Calculated properties

- Ac5Nb2O12 (actinium niobium oxide) (space group C2/m): DFT-r2SCAN 6d orbital population per Ac atom (occupied states) 1.0, mean energy of the filled actinium 6d states measured from the valence band edge -4.07 eV, 5f orbital population per Ac atom (occupied states) 0.4, mean energy of the filled actinium 5f states measured from the valence band edge -3.46 eV, 4d orbital population per Nb atom (occupied states) 2.7, mean energy of the filled niobium 4d states measured from the valence band edge -5.21 eV